Q: What does vdW-DF3-opt1 give for the (110) Nb$_2$Ca$_2$O$_7$ surface (C2/m) (slab thickness = 10.9 Å)?
A: The EA is 2.8 eV.

Q: What does r²SCAN give for the (11$\bar{2}$0) SnAgCsCl$_6$ surface (P312) (slab thickness = 10.2 Å)?
A: The EA is 4.7 eV.

Q: What does LDA give for an atomically thin sheet of ordered MoS$_{0.5}$Se$_{1.5}$ (Pmc2$_1$) (layer count 2) (remark: doubtful)?
A: The EA is 4.7 eV.

Task: estimate the r²SCAN+rVV10 result for the (010) ordered InGa$_{0.5}$Al$_{0.5}$Se$_3$ surface (C2/c) (slab thickness = 8.2 Å).
Answer: EA 5.0 eV

Task: estimate the rVV10 result for a sheet of Li2PtBr6 (P-31m) (1 layer).
Answer: EA 5.3 eV

Q: What does r²SCAN+SOC give for the (010) Sr$_2$SbSnP surface (P2$_1$/m) (slab thickness = 17.6 Å)?
A: The EA is 3.4 eV.

Task: estimate the HISS result for the (100) BiAlSr$_2$O$_6$ surface (I4/m) (slab thickness = 8.3 Å).
Answer: EA 4.8 eV

Q: What does HSE give for the (100) GdOCl surface (P4/nmm) (slab thickness = 7.8 Å)?
A: The EA is 1.3 eV.

Task: estimate the r²SCAN result for the (100) surface of Zr2PtSi2 (P4/mbm) (6.3 Å film).
Answer: EA 3.7 eV

Q: What does r²SCAN+D3(BJ) give for the (001) Ca$_2$NF surface (Fd$\bar{3}$m) (slab thickness = 4.9 Å)?
A: The EA is 1.5 eV.

Q: What does HISS give for the (11-20) surface of CdGa2HfO6 (P-3m1) (5.1 Å film)?
A: The EA is 2.9 eV.

Q: What does GGA-PBEsol give for the (11-20) surface of CsGaBiH (P3m1) (9.1 Å film)?
A: The EA is 2.6 eV.

Q: What does HSE06+D3(BJ) give for an atomically thin sheet of SnZrSe$_4$ (Cmc2$_1$) (1 ML)?
A: The EA is 3.9 eV.

Q: What does r²SCAN+rVV10 give for the (10-11) surface of CaTiO3 (R-3) (13.1 Å film)?
A: The EA is 1.3 eV.

Task: estimate the GGA-PBEsol result for the (001) surface of Cs5HBr4 (I4/mmm) (17.6 Å film).
Answer: EA 1.1 eV

Q: What does vdW-DF-cx give for the (110) ordered Cd$_{0.5}$Zn$_{0.5}$S surface (I$\bar{4}$2d) (slab thickness = 6.0 Å)?
A: The EA is 3.6 eV.

Task: estimate the r²SCAN result for the (001) surface of BaSO4 (Pnma) (7.1 Å film).
Answer: EA 0.9 eV

Q: What does HSE give for the (11$\bar{2}$0) ordered Hg$_{0.8}$Zn$_{0.2}$Se$_{0.4}$Te$_{0.6}$ surface (R3m) (slab thickness = 8.9 Å)?
A: The EA is 4.1 eV.

Q: What does BLYP give for a mercury-on-indium substitution (site 3 of 6) in a sheet of ordered In$_{0.75}$Ga$_{0.25}$Te$_{0.125}$Se$_{0.875}$ (on 1 of 12 sublattice sites)?
A: The EA is 5.3 eV.

Task: estimate the LDA result for an atomically thin sheet of ordered In$_{0.5}$Ga$_{0.5}$Se$_{0.5}$Te$_{0.5}$ (P3m1) (layer count 2) (remark: doubtful).
Answer: EA 5.4 eV

Task: estimate the r²SCAN result for the (010) surface of CsBeBr3 (Cmc21) (14.2 Å film) (remark: doubtful: the cells may differ in a second way, such as a distortion that only some of them made, so their differences needn't come from the stated change).
Answer: EA 1.3 eV

Task: estimate the vdW-DF result for the (110) half-Heusler NiZrGe surface (slab thickness = 4.1 Å).
Answer: EA 3.4 eV

Q: What does HSE give for the (100) surface of Pb3Sn2S4Se (I4mm) (4.2 Å film)?
A: The EA is 3.0 eV.

Task: estimate the revTPSS result for the (11-20) surface of FrCrSe2 (R3m) (7.7 Å film).
Answer: EA 2.2 eV

Task: estimate the HISS result for the (111) UCs$_2$Br$_6$ surface (Fm$\bar{3}$m) (slab thickness = 12.7 Å).
Answer: EA 2.9 eV

Task: estimate the N12-SX result for the (11$\bar{2}$0) Bi$_2$BaO$_6$ surface (P$\bar{3}$1m) (slab thickness = 11.2 Å).
Answer: EA 5.3 eV

Task: estimate the HSE result for the (100) FrAsSe$_3$ surface (P2$_1$) (slab thickness = 14.8 Å).
Answer: EA 2.9 eV

Task: estimate the rev-vdW-DF2 result for an atomically thin sheet of 2H-WTe$_2$ (1 ML).
Answer: EA 3.8 eV

Task: estimate the r²SCAN result for the (010) Al$_2$InB$_2$As$_5$ surface (Cm) (slab thickness = 5.6 Å).
Answer: EA 4.9 eV

Task: estimate the HISS result for an atomically thin sheet of AlCuTe$_2$ (Pm) (1 ML).
Answer: EA 3.0 eV

Task: estimate the r²SCAN+D3(BJ)-ATM result for the (110) Al$_2$NP surface (Pmc2$_1$) (slab thickness = 6.0 Å).
Answer: EA 3.2 eV

Task: estimate the HSE result for the (001) CdPb$_2$S$_3$ surface (Cmcm) (slab thickness = 5.8 Å).
Answer: EA 2.8 eV